First-principles data

dissociative ionization of gaseous WH2F into WHF + H⁺ + 2 e⁻ by electron impact; CCSD(T)//ωB97X-D3(BJ) (remark: not checked against measurements); thermochemical threshold energy at 0 K 16.61 eV
low-density amorphous SiO2, reaction Si-O + H2O → Si-OH + H-O of one molecule with one Si-O bond, at one 1.63 Å bond picked as typical, with the attacked Si bonded to 4 O, and the leaving O to 2 Si at an angle of 136° to the bond, at the transition state; r²SCAN+rVV10 (remark: the glass is a bond-switching model); Bader charge of the attacked Si 3.26 e; Bader charge of the leaving O -1.54 e; Bader charge of the molecule's O -1.41 e; Bader charge of the transferred H 0.67 e
interstitial H near the interface of pseudomorphic Al0.25Ga0.75N on GaN(0001), 0.1 Å into the Al0.25Ga0.75N from interface 2, the N face, (000-1), of GaN against Al0.25Ga0.75N, bonded to 1 Ga + 1 N at charge +1, bonded to 1 Al + 2 Ga at charge -1; TASK (remark: one site in one model; the same calculation in HSE06 missed its lab check); transition level above valence band of GaN (+1/-1) 2.33 eV
ionization equilibrium [NbO(OH)2(H2O)3]⁺ ⇌ H⁺ + [NbO(OH)3(H2O)2] in aqueous media; r²SCAN-D4/SMD//B3LYP-D4 with 12 explicit outer waters (remark: the same calculation in ωB97M-V/SMD missed its lab check; the method's mean absolute error on like measurements is 2.6 log units); pKa at 25 °C 2.3
gas-phase dissociative ionization e⁻ + BCl2(NEt2) → BCl(NEt2) + Cl⁺ + 2 e⁻; PBE0-D3(BJ)//ωB97X-D3(BJ) (remark: not checked against measurements); thermochemical threshold energy at 0 K 18.07 eV
cubic In2O3, O self-interstitial neighboring the O self-interstitial, charge +1, spin 1/2, about C1 symmetry; DFT-HSE06; net spin on all the In atoms 0.00 electrons; net spin on all the O atoms 1.00 electrons
fully lithiated graphite (LiC6), (10-10) top surface, current in that plane and perpendicular to [0001], single crystal with fully diffuse surfaces; r²SCAN + a Boltzmann size-effect model (remark: not checked against measurements; its bulk resistivity comes from a calculation that missed its lab check); thin-film resistivity at 295 K (5 nm thick) 9.52 μΩ cm; thin-film resistivity at 295 K (10 nm thick) 6.48 μΩ cm; thin-film resistivity at 295 K (20 nm thick) 4.63 μΩ cm
Hf0.5Zr0.5O2 (polar orthorhombic, No. 29) doped with Ca and W on 6.25% and 6.25% of the cation sites respectively, stress-free, one quasi-random Hf14Zr14Ca2W2O64 cell, uniform polarization reversal through the tetragonal structure; DFT (LDA) (remark: the same calculation in r2SCAN+rVV10 missed its lab check; real films switch at far lower fields); intrinsic coercive field from the path's steepest slope (forward) 10.6 MV/cm; intrinsic coercive field from the path's steepest slope (backward) 11.2 MV/cm
reaction BC* → B* + C* on Si-terminated tetragonal MoSi2(112); harmonic transition-state theory on RPBE//rev-vdW-DF2 (remark: the surface itself rearranges; an adsorbed atom has sunk below the surface; the saddle has no imaginary mode on a rigid slab); log10 of the backward rate constant in s⁻¹ (300 °C, per site at unit coverages) 4.1
β-Si3N4(0001) (6.0 NH2/nm², 6.0 NH/nm²), O atom (in CH3O3S, which has no bond to the surface; bonded to S; accepting an H bond from N; one of 3 alike) of reacted MeSO3H (split into CH3O3S (with no bond to the surface) and H (on N)), coverage 0.67 per nm²; r²SCAN ΔSCF on r²SCAN+rVV10 geometries (remark: not checked against measurements; other products may be lower); core-level O 1s binding-energy shift (relative to O bonded to S in gaseous MeSO3H) -3.09 eV; initial-state part of the O 1s shift (relative to O bonded to S in gaseous MeSO3H) -1.74 eV; final-state (screening) part of the O 1s shift (relative to O bonded to S in gaseous MeSO3H) -1.35 eV
fcc La, r2SCAN structure; LAK (remark: the structure isn't fully relaxed; the lattice has imaginary phonons at 295 K in one or more functionals); product ρλ of resistivity and mean free path (constant mean free path) 8.17 ×10⁻¹⁶ Ω m²
pair of neutral Zn and Rh atoms in vacuum, lowest electronic state found, relative to the separate atoms; scalar-relativistic ωB97M-V (remark: not checked against measurements); interaction energy (0.3 Å apart) 8509.2 eV; interaction energy (0.35 Å apart) 5712.7 eV; interaction energy (0.4 Å apart) 3957.2 eV; interaction energy (0.45 Å apart) 2846.3 eV; interaction energy (0.5 Å apart) 2075.6 eV; interaction energy (0.6 Å apart) 1080.8 eV
second intermediate in the aqueous cleavage of the Si-O bond of Si(OH)2-O in the ring Si(OH)2O(Si(OH)2O)3 (a cluster model of SiO2) by HF with H3O⁺, 3 further explicit waters, etchant at 1 mol/L, its parts already together, associative path; at this point: adduct; ωB97M-V/SMD//B3LYP-D4; Si-O Wiberg bond order (bond to the leaving group) 0.54; intrinsic atomic orbital charge on the central Si 1.94 e; intrinsic atomic orbital charge on the leaving O -1.03 e; Si-F Wiberg bond order (new bond) 0.49
substitutional N on the O site in amorphous In-Ga-O (In:Ga = 3:1), at an O site originally bonded to Ga at 2.01 Å, In at 2.07 Å, In at 2.08 Å, In at 2.28 Å; DFT-r2SCAN (remark: a learned potential made the glass; not checked against measurements, and a related check on crystals missed; one site in one model); reaction energy of filling the O vacancy (negative if favourable) (from ½N2, charge 0 when empty and -1 when filled, Fermi level at the conduction band minimum) 1.04 eV; reaction energy of filling the O vacancy (negative if favourable) (from ½N2, charge +2 when empty and -1 when filled, Fermi level at the conduction band minimum) 1.86 eV
clean Si0.25Ge0.75(001)-2×1, band of the rock of GeH3 bonded to Si (mixed with the motion of the slab's own bonds; 2 modes per cell) at the reacting site after the step GeH4(g) → GeH3* + H* (at the two atoms of one dimer (bare Si and bare Si)), 2.5 nm² cell; rev-vdW-DF2 (remark: not checked against measurements; the product may have lower forms); infrared intensity (per cell, field normal to the surface) 1.1 km/mol
the reaction CHCCHCHC* → CCHCHC* + CH* on W(110); rev-vdW-DF2 (remark: not checked against measurements); reaction energy (each species adsorbed separately) -0.34 eV
Sr-doped polar orthorhombic ZrO2 (Pca2₁) with Sr on 6.25% of cation sites and charge-compensating vacancies on 3.12% of O sites, (111) film at -2% biaxial strain, one quasi-random Zr30Sr2O62 cell; DFT-PBEsol (remark: not checked against measurements); mean static permittivity (at fixed strain) 28.8; static permittivity normal to the film (at fixed strain) 32.3; mean optical permittivity 5.36; static permittivity along the long axis a (at fixed strain) 23.3; static permittivity along b (at fixed strain) 26.7; static permittivity along the polar axis c (at fixed strain) 36.4
dissociative electron capture by AlF yielding Al⁻ + F in the gas phase; CCSD(T)//ωB97X-D3(BJ) (remark: not checked against measurements); thermochemical threshold energy at 0 K 6.52 eV
bare TiN(100), reaction SiMe3Cl → SiC3H9* + Cl* (SiMe3Cl = chlorotrimethylsilane), 1.16 nm² cell; rev-vdW-DF2//r²SCAN+rVV10 (remark: not checked against measurements); reaction energy (from the separated reactants to the adsorbed products, with the surface annealed) -1.11 eV
GaN, layered hexagonal, buckling suppressed by constraint, cation-site dopants Sr (8.33%) and Ti (8.33%), stress-free, one quasi-random Ga40Sr4Ti4N48 cell; DFT-r2SCAN (remark: not checked against measurements); lattice constant a 3.401 Å; lattice constant c 4.722 Å
InGaZnO4 (amorphous, quench rate = 3 K/ps), O atom (of those within 4 Å) whose 1s level changes most at an O vacancy (charge 0); r²SCAN with half a core hole (remark: such values missed their lab check; a learned potential made the glass; some sites include a lasting rearrangement of the glass); shift of the centroid of the O K-edge absorption (relative to the same atom without the defect, mean over 16 sites) -0.16 eV; shift of the centroid of the O K-edge absorption (relative to the same atom without the defect, lowest of 16 sites) -0.64 eV; shift of the centroid of the O K-edge absorption (relative to the same atom without the defect, highest of 16 sites) 0.33 eV; scatter (1σ) of the shift of the centroid of the O K-edge absorption (over 16 sites) 0.27 eV; shift of the centroid of the O K-edge absorption (relative to the same atom without the defect, mean over the 3 sites where it's bonded to 2 Ga and 2 Zn) -0.36 eV; shift of the centroid of the O K-edge absorption (relative to the same atom without the defect, mean over the 5 sites where it's bonded to 1 In, 1 Ga and 1 Zn) -0.19 eV
rutile GeO2, Cu-for-Ge substitution, charge -1, spin 1, about D2h symmetry, nucleus: O with 2 Ge at 1.84 to 1.86 Å and 1 Cu at 1.94 Å, 1.94 Å from the atom with the most spin, mean of 4 alike; DFT-HSE06; net p spin on the atom (in its PAW sphere) 0.117 electrons
Mo(110) (clean surface), ordered monolayer of the phosphonic acid C10H6F17O3P (R-PO(OH)2 → RPO3* + H2, R = 1H,1H,2H,2H-perfluorodecyl), 2.86 molecules per nm², 1 per cell; rev-vdW-DF2 (remark: this kind of calculation missed its lab check; such tilts were far too large); tilt of the tails from the surface normal 49 degrees
anatase TiO2 with 2 Zn for Ti and 4 Ta for Ti in 12 formula units, lowest arrangement found, stress-free, space group P-1, the ideal anatase cell's axes a ≤ b; DFT-PBEsol (remark: the same calculation in PBEsol on the r2SCAN+rVV10 structure missed its lab check); optical permittivity along a 5.89; optical permittivity along b 5.89; optical permittivity along c 5.39
HfO2 (Pca2₁) doped with Si at 6.25% of the cation sublattice, (001) film at 0% biaxial strain, one quasi-random Hf30Si2O64 cell, uniform polarization reversal with oxygen crossing the cation planes, through Pbcm; DFT-PBEsol (remark: the same calculation in r2SCAN+rVV10 missed its lab check; real films switch at far lower fields); intrinsic coercive field from the path's steepest slope (forward) 20.8 MV/cm; intrinsic coercive field from the path's steepest slope (backward) 20.8 MV/cm
Si(100)-(2×1), with one Br on each dimer atom, etch step (*Si)2(*SiBr)SiBr + HBr(g) → (*Si)(*SiBr)SiBr2 + *SiH (HBr breaking the Si-Si back bond), 1.18 nm² cell; transition-state theory on HSE06-D3(BJ)//r²SCAN+rVV10 (remark: r2SCAN+rVV10 missed its lab check on barriers; a higher saddle may lie on the way; other bonds change too); log10 of the rate of crossing the barrier in s⁻¹ (from the gas at 1 Torr, per free site, 25 °C) -30.8; log10 of the rate of crossing the barrier in s⁻¹ (from the gas at 1 Torr, per free site, 250 °C) -16.5; log10 of the rate of crossing the barrier in s⁻¹ (from the gas at 1 Torr, per free site, 600 °C) -8.8; log10 of the rate constant of crossing the barrier in s⁻¹ (from the adsorbed state, 25 °C) -24.9; log10 of the rate constant of crossing the barrier in s⁻¹ (from the adsorbed state, 250 °C) -9.4
S in place of one Ni atom 4.2 Å below the Al/Ni-terminated NiAl(110) surface; rev-vdW-DF2; height of S above the clean surface's top atoms -4.20 Å; displacement of S from the lattice site 0.05 Å; distance from S to the nearest Al 2.51 Å; distance from S to the nearest Ni 2.92 Å; Bader charge of S -1.65 e; largest displacement of a host atom 0.14 Å
the gas-phase reaction CH2CHCHCCCH2 → CH2CHCCCCH2 + H; a collision-limit estimate on CCSD(T)//PBE0-D3(BJ) with Lindemann falloff (remark: not checked against measurements); log10 of an upper bound on the rate constant in s⁻¹ (300 °C, in 100 Pa of N2) -16.8
gaseous GeMeBr⁻, doublet, anion of: bromo(methyl)germanium; ωB97X-D3(BJ); Ge-C distance 2.032 Å; Ge-Br distance 2.515 Å; Br-Ge-C angle 93 degrees
aqueous Ge-O scission with H2O2 as the etching species (no O-O cleavage, GeCl3-OGeH3 cluster for GeO2), 3 further explicit waters, etchant at 1 mol/L, associative path; LC-ωPBE-D3(BJ)/SMD//B3LYP-D4 (remark: this method missed its lab check); Gibbs energy of the reactant complex relative to the separated reactants (25 °C) 31.0 kJ/mol; Gibbs energy of the first transition state relative to the separated reactants (Ge-O forms, 25 °C) 53.5 kJ/mol; Gibbs energy of the first intermediate relative to the separated reactants (adduct, 25 °C) 36.8 kJ/mol; Gibbs energy of the second transition state relative to the separated reactants (H transfer, 25 °C) 50.7 kJ/mol; Gibbs energy of the second intermediate relative to the separated reactants (adduct, 25 °C) 44.0 kJ/mol; Gibbs energy of the third transition state relative to the separated reactants (H transfer, 25 °C) 50.0 kJ/mol
amorphous InZnO_x (In/Zn = 1/3), Zn atom (neighbours O at 1.94, 1.96 and 1.98 Å; nearest metal Zn at 2.93 Å; 1.8 Å from the defect) with the most spin in its sphere at an O vacancy (charge +1; the missing O was bonded to 1 In and 3 Zn; nearest metals Zn at 1.8 Å, Zn at 2.0 Å, Zn at 2.4 Å, In at 2.6 Å and Zn at 3.1 Å); HSE06 on r²SCAN geometries (remark: a learned potential made the glass; it may ionize in a larger cell; this form is never the stable one in HSE06); net s spin on the atom (in its PAW sphere) 0.047 electrons; net p spin on the atom (in its PAW sphere) 0.040 electrons; net d spin on the atom (in its PAW sphere) 0.003 electrons
an isolated pair of neutral F and Ar atoms, lowest electronic state found; scalar-relativistic r²SCAN; highest occupied orbital energy (0.35 Å apart) -4.05 eV; highest occupied orbital energy (0.4 Å apart) -3.69 eV; highest occupied orbital energy (0.45 Å apart) -2.08 eV; highest occupied orbital energy (0.5 Å apart) -3.36 eV; highest occupied orbital energy (0.6 Å apart) -3.11 eV; highest occupied orbital energy (0.7 Å apart) -2.94 eV